[HSE06 ΔSCF on r²SCAN+rVV10 geometries] wurtzite ZnO(10-10) hydroxylated to 3.0 terminal and 3.0 bridging OH plus 3.0 adsorbed H2O per nm², surface Zn atom (bonded to 3 O, and to Cl of the adsorbate; 1.6 Å below the adsorbate-free surface's top heavy atom) beside reacted SiMe3Cl (split into C3H10OSi (with OH from the slab, with no bond to the surface) and Cl (on Zn)), θ = 0.75 nm⁻² (remark: its lab check passed, but had no case like this; other products may be lower): Zn 2p3/2 chemical shift referenced to the substrate's own Zn 2p3/2 line = 0.60 eV